Calculated properties

Calculations on TlWF$_6$ (space group No. 2) with DFT-HSE06 yield a calculated band gap of 2.04 eV.
Calculations on Sr$_4$BiI$_5$ (space group No. 12) with DFT-HSE06 yield a calculated band gap of 1.98 eV.
Calculations on Hf$_2$PdZn$_3$ (space group No. 69) with DFT-r2SCAN yield a calculated band gap of 0.00 eV.
Calculations on Cs2NbAtBr5 (space group Fmm2) with DFT-HSE06 yield a calculated band gap of 1.37 eV.
With r²SCAN+rVV10, we obtain for C$_4$H$_7$InO$_5$ (space group No. 63) a calculated band gap of 5.07 eV.
Calculations on CuMgPdO4 (space group Imma) with DFT-HSE06 yield a calculated band gap of 2.20 eV.
With r²SCAN+rVV10, we obtain for C$_{14}$H$_{12}$Br$_2$O$_2$ (space group No. 15) a calculated band gap of 4.05 eV.
With DFT-HSE06, we obtain for NiPdCl$_6$ (space group No. 163) a calculated band gap of 2.44 eV.